At the DFT-HSE06 level, Sc₃Mn₂PdGe₃ [Amm2] (remark: not the ground state; doubtful: it includes the strain energy of another functional's geometry) shows a formation energy per atom of -0.74 eV/atom.
According to r²SCAN+rVV10, Ta₃V₃FeIr [R3] has a formation energy per atom of -0.24 eV/atom.